Calculated properties

Within PET-OMat-S (machine-learned potential), orthorhombic V5Co (010) (space group Cmmm) (12.2 Å film) is found to have a γ_surf of 2.92 J/m^2.

Within GGA-PBEsol, monoclinic Ba2Bi2O2Te3 (010) (space group C2/m) (6.5 Å film) is found to have a γ_surf of 0.65 J/m^2.

tetragonal CsCl2 (100) (space group I4/mmm) (9.4 Å film) was studied in MACE-MPA-0 (machine-learned potential), where its γ_surf equals 0.21 J/m^2.

orthorhombic Pt2GeBi (010) (space group Pbcm) (10.9 Å film) was studied in PET-MAD-S 1.6 (machine-learned potential), where its γ_surf equals 0.79 J/m^2.

rhombohedral SrMnF6 (11-20) (space group R-3m) (3.6 Å film) was studied in PBEsol+U, where its γ_surf equals 0.34 J/m^2.

The (110) surface of WMn2Al (space group Fm-3m) (4.1 Å film) was studied in r²SCAN (remark: doubtful: it includes the strain energy of another functional's geometry), where its γ_surf equals 2.02 J/m^2.

Within optB86b-vdW, the (0001) surface of V4W (space group R-3m) (13.0 Å film) (remark: doubtful: it includes the strain energy of another functional's geometry) is found to have a γ_surf of 3.16 J/m^2.

Within GGA-PBEsol, trigonal ZrTiAs2 (11-20) (space group P-3m1) (3.7 Å film) is found to have a γ_surf of 1.24 J/m^2.

Within HSE, the (10-10) surface of MgCuAs (space group P63mc) (17.7 Å film) (remark: doubtful: it includes the strain energy of another functional's geometry) is found to have a γ_surf of 1.08 J/m^2.

tetragonal Sc4WRu5 (110) (space group P4/mmm) (4.4 Å film) was studied in HISS (remark: doubtful: it includes the strain energy of another functional's geometry), where its γ_surf equals 2.36 J/m^2.

Within optB88-vdW, tetragonal KGaPo2 (100) (space group I4/mcm) (8.7 Å film) (remark: doubtful: it includes the strain energy of another functional's geometry) is found to have a γ_surf of 0.33 J/m^2.

Within HSE, monoclinic RhPt2Bi4 (001) (space group C2/m) (12.1 Å film) (remark: doubtful: it includes the strain energy of another functional's geometry) is found to have a γ_surf of 1.04 J/m^2.